Crystal; Space group; Functional; Result; expt.
K2BaYSe3Br; P21/m; r²SCAN; "mass density 3.97 g/cm3; energy relative to competing phases 51 meV per atom; cohesive energy of the solid 4.17 eV/atom"; -
NiAs-type ScTe; -; r2SCAN+rVV10; "mass density 5.66 g/cm3; energy relative to competing phases -16 meV per atom; cohesive energy of the solid 4.72 eV/atom; DOS at E_F 0.68 per eV per atom"; density = 5.65 g/cm³ (hexagonal, 298 K)
FeNiSi2; P21; r²SCAN; "mass density 6.59 g/cm3; energy relative to competing phases -4 meV per atom; cohesive energy of the solid 5.05 eV/atom; DOS at E_F 0.10 per eV per atom"; -
MgCrTe2; P-3m1; r²SCAN; "mass density 5.50 g/cm3; cohesive energy of the solid 3.06 eV/atom; DOS at E_F 0.472 per eV per atom"; -
InS; P63/mmc; r²SCAN; "mass density 4.43 g/cm3; energy relative to competing phases -41 meV per atom; cohesive energy of the solid 3.38 eV/atom"; InS (Pnnm): density = 5.18 g/cm³
Zr2NbBeB5; Amm2; r²SCAN; "mass density 6.09 g/cm3; energy relative to competing phases 33 meV per atom; cohesive energy of the solid 6.75 eV/atom; DOS at E_F 0.09 per eV per atom"; -
SrSe3; P-4; r2SCAN+rVV10; "mass density 5.24 g/cm3; energy relative to competing phases 54 meV per atom; cohesive energy of the solid 3.65 eV/atom"; -
Sc3Ni2Si7; Cmmm; PBEsol; "mass density 4.22 g/cm3; energy relative to competing phases 55 meV per atom; DOS at E_F 0.30 per eV per atom"; -
In4Ga3Al; I4/mmm; r2SCAN+rVV10; "mass density 6.68 g/cm3; energy relative to competing phases 132 meV per atom; cohesive energy of the solid 2.79 eV/atom; DOS at E_F 0.41 per eV per atom"; -
Ga9Al3O17; R3m; r²SCAN; "mass density 4.85 g/cm3; energy relative to competing phases 67 meV per atom; cohesive energy of the solid 5.21 eV/atom"; -
Pt2ZnAlGeSi; Pnma; r²SCAN; "mass density 9.61 g/cm3; energy relative to competing phases 37 meV per atom; cohesive energy of the solid 4.75 eV/atom; DOS at E_F 0.33 per eV per atom"; -
Cs4Cu10Au5; P4/n; r²SCAN; "mass density 8.08 g/cm3; energy relative to competing phases 160 meV per atom; cohesive energy of the solid 3.10 eV/atom; DOS at E_F 0.22 per eV per atom"; -
TlTaW2Se6; P-62m; r2SCAN+rVV10; "mass density 8.24 g/cm3; energy relative to competing phases 6 meV per atom; cohesive energy of the solid 5.02 eV/atom"; -
VO(SO4); P4; r2SCAN+U; "mass density 3.46 g/cm3; energy relative to competing phases 19 meV per atom"; VO(SO4) (α, P4/n): density = 3.36 g/cm³ (powder, X-ray density)
MgMoO4; Pna21; r2SCAN+U; "mass density 3.16 g/cm3; energy relative to competing phases 61 meV per atom"; -
GeAs3; R-3m; r²SCAN; "mass density 5.62 g/cm3; energy relative to competing phases 91 meV per atom; cohesive energy of the solid 3.07 eV/atom; DOS at E_F 0.23 per eV per atom"; -
YAlSi; P-6m2; r²SCAN; "mass density 3.97 g/cm3; energy relative to competing phases 7 meV per atom; cohesive energy of the solid 4.79 eV/atom; DOS at E_F 0.12 per eV per atom"; -
SrErNiH5; P21/m; r²SCAN; "mass density 6.07 g/cm3; energy relative to competing phases 32 meV per atom"; -
TiO(SeO3); P21/c; r2SCAN+rVV10; "mass density 3.99 g/cm3; cohesive energy of the solid 5.19 eV/atom"; -
ZnGa2SnP4; I-4; r²SCAN; "mass density 4.34 g/cm3; energy relative to competing phases 4 meV per atom; cohesive energy of the solid 3.39 eV/atom"; -
Co2FeSi; Fm-3m; r²SCAN; "mass density 7.65 g/cm3; energy relative to competing phases -44 meV per atom; cohesive energy of the solid 5.10 eV/atom; DOS at E_F 0.17 per eV per atom"; -
La2InO; P4/nmm; r²SCAN; "mass density 6.26 g/cm3; energy relative to competing phases 103 meV per atom; cohesive energy of the solid 5.07 eV/atom; DOS at E_F 1.02 per eV per atom"; -
BaZrTeO6; P312; r²SCAN; "mass density 5.14 g/cm3; energy relative to competing phases 14 meV per atom; cohesive energy of the solid 5.54 eV/atom"; -
rock-salt TiN; -; r²SCAN; "mass density 5.42 g/cm3; energy relative to competing phases -67 meV per atom; cohesive energy of the solid 6.68 eV/atom; DOS at E_F 0.41 per eV per atom"; density = 5.3 g/cm³, cohesive energy = 6.62 eV per atom (NaCl type)